Computed values

GGA-PBEsol gives U2Ni12P7 (P-6) (remark: doubtful) an electronic density of states near the Fermi level (within about 0.4 eV) of 1.022 states/eV per atom.

GGA-PBEsol gives Cu substituting for Au in Ti₄AuC₂As (P6̄m2) (substituted fraction x = 1/4) an electronic density of states near the Fermi level (within about 0.4 eV) of 0.632 states/eV per atom.

DFT-LDA gives the (101̄0) facet of Sc-Pt-Al compound ScPt₃Al₂ (P6₃/mmc) (t_film = 7.4 Å) a work function of 4.50 eV.

GGA-PBEsol gives In substituting for Si (next to 4 C) in Sn₂Si₃C₂Ge₃ (I4̄m2) (substituted fraction x = 1/15) an energy of substitution of -0.70 eV.

HISS gives a neutral vacant Zn site in Mg₂CdZnTe₄ (magnesium cadmium zinc telluride) (I4̄2m) (supercell of 32 atoms) (remark: doubtful: the k-mesh, or the interpolation on it, may be too coarse) a calculated largest spacing between adjacent energy levels near the Fermi level of 1.964 eV, a net μ_spin per cell of 2 μB and a maximum local spin moment of 0.318 μB.

HISS predicts that an atomically thin sheet of ZrICl (C2/m) (thickness 1 layer) has an IP of 4.71 eV.

GGA-PBEsol gives the Cd₃Zn₂Se₂Te₃ (112̄0) surface (R3m) (t_film = 6.5 Å) a calculated minimum vertical band gap of 1.521 eV.

WC predicts that the (110) facet of Ti-Ta-In compound Ti₃TaIn₂ (P4/mmm) (t_film = 9.3 Å) has an electronic density of states near the Fermi level (within about 0.2 eV) of 1.426 states/eV per atom.

HSE06+BSE gives the (001) facet of SrPtH₄ (strontium platinum hydride) (Immm) (t_film = 7.0 Å) an exciton binding energy (lowest direct state) of 0.982 eV and a lowest dipole-allowed exciton energy of 2.080 eV.

GGA-PBEsol predicts that Sr12Cd8GeP15 (Cm) (remark: doubtful) has a maximum local spin moment of 0.019 μB.

r2SCAN+rVV10 gives the (110) facet of Nb-Pd compound NbPd₂ (I4/mmm) (t_film = 7.1 Å) a work function of 4.71 eV.

r2SCAN meta-GGA gives the RaPo₃ (100) surface (P4/mbm) (t_film = 8.2 Å) an IP of 5.07 eV.

GGA-PBEsol gives the (110) facet of Zr-Mo compound Zr₅Mo (P4/mmm) (t_film = 9.3 Å) an electronic density of states near the Fermi level (within about 0.2 eV) of 1.515 states/eV per atom.

HSE06 hybrid DFT gives Ca2GaAl2 (C2/m) an electronic density of states near the Fermi level (within about 0.4 eV) of 0.340 states/eV per atom.

r2SCAN meta-GGA predicts that Ag₂SiTe₃ (Cmc2₁) has a calculated Eg of 0.79 eV.

DFT-LDA gives Ga₈TaTe₇ (gallium tantalum telluride) (Pm) (middle pair) (remark: doubtful: it includes the strain energy of another functional's geometry) a pair interaction energy (negative = attractive) of -1.228 eV.